Computed values

Compound  Space group  System  Theory  Remark  Result
Na2CuSbS4  Amm2  (001) biaxial strain, ε = +3%  r²SCAN  -  avg. in-plane stress (+ = tension) 0.981 GPa
YSb  Pm-3m  in the LaSb lattice  HSEsol  -  theoretical bandgap energy 0.00 eV
Cs2CuMnI5Cl  Fmm2  magnetic moments in a 120° spiral  HSE  -  largest local spin magnetic moment μ_spin 4.202 μB; ΔE vs. the calculation with initially parallel spins 4.570 meV per Mn atom
CTe2  P42/mnm  -  HSE12s  -  theoretical bandgap energy 1.57 eV
ordered Mg0.8Zn0.2Te  R-3m  -  vdW-DF-C09  -  volume per atom 25.7 Å³/atom
wurtzite ZnS  -  wurtzite starting geometry  r²SCAN  -  structural energy difference relative to the P63mc form 1.97 meV/atom
SnGeSi  P-3m1  -  GGA-PBEsol  -  formation energy 0.14 eV/atom
Rb2SCl4  I4/mmm  -  rSCAN  -  volume per atom 32.4 Å³/atom
Rb2AgCuTe2  P-6m2  -  r²SCAN  without LO-TO splitting  ω_max(Γ) 164 cm^-1
Mo3Rh  Pm-3n  -  GGA-PBEsol  -  density of states N(E) averaged over approximately EF ± 0.2 eV 1.317 states/eV per atom; G_Hill 105.7 GPa; E_Hill 282.4 GPa; stiffness matrix element C11 520.1 GPa; stiffness matrix element C12 169.1 GPa; stiffness matrix element C44 74.38 GPa
CoAu2Ni2  I4mm  -  DFT-LDA  -  magnetic moment per atom 0.50 Bohr magnetons per atom
NiPd5In4  C2/m  -  optB88-vdW  doubtful  density of states N(E) averaged over approximately EF ± 0.2 eV 0.406 states/eV per atom
V5ReFe4  P4/mmm  -  r²SCAN  doubtful  density of states N(E) averaged over approximately EF ± 0.2 eV 0.718 states/eV per atom; spin polarization around the Fermi energy 25.69 %; G_Hill 101.2 GPa; E_Hill 245.0 GPa; stiffness matrix element C11 283.8 GPa; stiffness matrix element C12 77.78 GPa
Ge2H12B2N2  P2_1/c  -  MS-PBEl  -  me* 0.74 m0
Mg2AgAlTe4  I-42m  (100) biaxial strain, ε = -1.5%  DSH  -  theoretical bandgap energy 2.97 eV
CuZnS2O8  C2/m  (001) biaxial strain, ε = +1.5%  GGA-PBEsol  -  volume per atom 11.3 Å³/atom